First-principles data

compound	space group	system	functional	remark	result
B1 La1 Ni3 Pd1	P6/mmm	point defect Mn_{Ni}, 1-in-18 replacement	r²SCAN	-	DOS within ~0.4 eV of EF 0.468 states/eV per atom; spin polarisation of the electronic states near the Fermi level -6.33 %; total spin moment ms of the cell 3.111 Bohr magnetons; maximum site-projected spin moment 3.349 Bohr magnetons
V3S5	P-1	W substituting for V (site 2 of 4), 1 in 12	PBEsol	-	DOS within ~0.4 eV of EF 0.573 states/eV per atom; spin polarisation of the electronic states near the Fermi level 8.44 %; total spin moment ms of the cell 4.167 Bohr magnetons; maximum site-projected spin moment 1.394 Bohr magnetons
Ge4 Ta1 Zr5	P4/m	-	optB88-vdW	-	DOS within ~0.4 eV of EF 0.642 states/eV per atom
Ca1 O6 Ru1 Sr2	Fm-3m	-	PBEsol+SOC	not the ground state	DOS within ~0.4 eV of EF 0.390 states/eV per atom; maximum site-projected spin moment 1.165 Bohr magnetons; magnitude of the largest atomic orbital magnetic moment 0.064 Bohr magnetons
Al1 C1 Cr1 Ti1	P-6m2	neutral point defect V_{Al} (next to 6 Al and 6 Cr), calculated in a cell of 32 atoms	HSE06	-	DOS within ~0.4 eV of EF 0.241 states/eV per atom; spin polarisation of the electronic states near the Fermi level -4.78 %; total spin moment ms of the cell 16.23 Bohr magnetons; maximum site-projected spin moment 2.315 Bohr magnetons
Pd1 Sb4 Si2 Ti8	C2	neutral point defect Si_{i}, calculated in a cell of 30 atoms	r²SCAN	-	DOS within ~0.4 eV of EF 0.690 states/eV per atom
In4 Ir2 Y3	P-6	point defect Au_{Ir} (next to 3 In and 6 Y), dopant: Au, 25%	MS-B86bl	-	DOS within ~0.4 eV of EF 0.503 states/eV per atom
Ni3Ti-type TiPd3	-	point defect Mo_{Ti} (site 2 of 2), 1-in-12 replacement	r²SCAN	-	DOS within ~0.4 eV of EF 0.582 states/eV per atom
Cu2 Ga2 Y1	I4/mmm	point defect Sr_{Y}, 1-in-5 replacement	LDA	doubtful: the average over energy may be far from the value at the Fermi level itself, and can even change the other way	DOS within ~0.4 eV of EF 0.500 states/eV per atom
Al2 C3 N1 O2 Ti8	Cm	-	PBEsol	-	DOS within ~0.4 eV of EF 0.307 states/eV per atom; formation energy referenced to the P-6m2 phases of Ti4AlC2O and Ti4AlN2O -14.91 meV atom⁻¹
D022 VPd3	I4/mmm	point defect Sn_{Pd} (site 2 of 2), 1-in-24 replacement	r²SCAN	-	DOS within ~0.4 eV of EF 0.767 states/eV per atom; spin polarisation of the electronic states near the Fermi level 43.97 %; total spin moment ms of the cell 11.99 Bohr magnetons; maximum site-projected spin moment 1.625 Bohr magnetons
orthorhombic dicobalt silicide	-	point defect Pd_{Co} (site 2 of 2), 1-in-16 replacement	HSE06	-	DOS within ~0.4 eV of EF 0.273 states/eV per atom; spin polarisation of the electronic states near the Fermi level -12.67 %; total spin moment ms of the cell 14.56 Bohr magnetons; maximum site-projected spin moment 1.566 Bohr magnetons
Ca2Cu2AsSb	P-6m2	neutral H interstitial, 24-atom cell	HSE06	doubtful: the average over energy may be far from the value at the Fermi level itself, and can even change the other way	DOS within ~0.4 eV of EF 0.121 states/eV per atom
Hf1 Mo4 N8 W3	Pm	point defect O_{N} (site 2 of 8), 1-in-16 replacement	HSE06	-	DOS within ~0.4 eV of EF 0.255 states/eV per atom
Ge3 Ti5	P63/mcm	point defect Ta_{Ge}, 1-in-12 replacement	SOGGA	-	DOS within ~0.4 eV of EF 0.851 states/eV per atom
Au5 Cu6 Ni1	Cmmm	-	r²SCAN	-	DOS within ~0.4 eV of EF 0.310 states/eV per atom
YAg4Al8	C2/m	-	v2-sregTM	-	DOS within ~0.4 eV of EF 0.300 states/eV per atom
Bi1 Cd1 K1 Na1 Sb1 Zn1	Cm	-	PBEsol	-	DOS within ~0.4 eV of EF 0.111 states/eV per atom; formation energy referenced to the P3m1 phases of KNaCd2BiSb and KNaZn2BiSb 22.16 meV atom⁻¹
4Hc-tantalum diselenide	P63mc	point defect Ti_{Ta} (site 1 of 2), 1-in-16 replacement	HSE06+D3(BJ)	doubtful: the cells may differ in a second way, such as a distortion that only some of them made, so their differences needn't come from the stated change	DOS within ~0.4 eV of EF 0.438 states/eV per atom
Al6 Cu3 Ru1	P3m1	point defect Si_{Al} (site 3 of 6), 1-in-24 replacement	r²SCAN	-	DOS within ~0.4 eV of EF 0.195 states/eV per atom
Ge2 Pd1 Y1	C2/m	point defect Ni_{Pd}, 1-in-8 replacement	r²SCAN	doubtful: the cells may differ in a second way, such as a distortion that only some of them made, so their differences needn't come from the stated change	DOS within ~0.4 eV of EF 0.312 states/eV per atom
S5 Sn4	I4/m	neutral point defect V_{Sn}, calculated in a cell of 36 atoms	HSE06	-	DOS within ~0.4 eV of EF 0.269 states/eV per atom
Mg1 N6 Ti5	C2/m	point defect Bi_{Ti} (site 1 of 3), 1-in-15 replacement	r2SCAN+D3(BJ)-ATM+SOC	-	DOS within ~0.4 eV of EF 0.306 states/eV per atom
C3 Hf4 N3 Nb2	P2/m	neutral point defect C_{i}, calculated in a cell of 24 atoms	optB86b-vdW	-	DOS within ~0.4 eV of EF 0.283 states/eV per atom